DFT results

MnAlF6 [P-1] | r2SCAN+U | density 3.55 g/cm³ | energy above competing phases 34 meV/atom
CaMg2P2 [P-3m1, no. 164] | r2SCAN meta-GGA | density 2.33 g/cm³ | energy above competing phases -110 meV/atom | cohesive energy 3.61 eV/atom